DFT results

Compound	Case	Theory	Remark	Log10 of the reaction probability per collision from the gas (300 °C, if the layer doesn't block it)
reaction Ru(EtCp)(dmpd)* → Ru(EtCp)* + dmpd* on Ru(0001) precovered with 1.3 dmpd per nm²	1.59 nm² cell, dmpd: 2,4-dimethylpentadienyl	harmonic transition-state theory on rev-vdW-DF2	this method missed its lab check on clean surfaces' barriers; any barrier to entering the layer is left out; only an estimate, as no saddle converged; may be too fast, as any rise to the separated fragments isn't counted	-3.9
reaction MoH2Cp2* → MoH2(cyclo[CCHCHCHCH])(Cp)* + H* on Mo(110) precovered with 1.1 (Cp) per nm²	periodic surface cell of 1.75 square nanometres	harmonic transition-state theory on rev-vdW-DF2	this method missed its lab check on clean surfaces' barriers; may be too fast, as any rise to the separated fragments isn't counted	0.0